Calculated properties

With LC-ωPBE-D3(BJ)/SMD//B3LYP-D4, we obtain for aqueous-phase Si–C bond cleavage by H2O in a SiF3-CH3 cluster model of low-k organosilicate glass (1 extra explicit H2O, pure water with no added etchant, stepwise via adduct) (remark: this method missed its lab check) a G(adduct intermediate) − G(separated reactants) at 25 °C of 32.8 kJ/mol and a Gibbs free energy change from the separate reactants to transition state 2 (Si–C bond rupture with 2 H transfers) at 25 °C of 160.8 kJ/mol. Calculations on the cleavage of the Si–O bond by H3PO4 in water for the Si(OSiH3)2Cl-OSiH3 cluster model of SiO2 (3 additional explicit water molecules, 1 M etchant, associative mechanism) with ωB97M-V/SMD//B3LYP-D4 (remark: this method missed its lab check) yield a G(adduct intermediate) − G(separated reactants) at 25 °C of 37.4 kJ/mol.